Task: estimate the PBEsol on HSE06 geometries result for Se substituting for O in m-ZrO2 (charge +1, spin 1/2, on the O site with 3 Zr at a mean 2.09 Å, about C1 symmetry, nucleus: Se with 2 O at 2.42 to 2.58 Å and 4 Zr at 2.52 to 2.95 Å, part of the defect and with the most spin) (remark: this charge is never the stable one; the isotropic part lacks core polarization; in a test radical the isotropic part was over 25% off the all-electron value).
Answer: isotropic part of the ⁷⁷Se hyperfine interaction 20.7 MHz and uniaxial hyperfine parameter (A∥ − A_iso)/2 of selenium-77 280 MHz